Simulation summary

r2SCAN on HSE06 geometries gives the C<sub>Si</sub>–C<sub>i</sub> center in elemental silicon (Si) (charge 0, spin 1, about D2d symmetry, nucleus: Si with 4 Si at 2.34 to 2.36 Å, 3.95 Å from the atom with the most spin, mean of 4 alike) a net spin on the atom (in its Voronoi cell) of -0.001 electrons.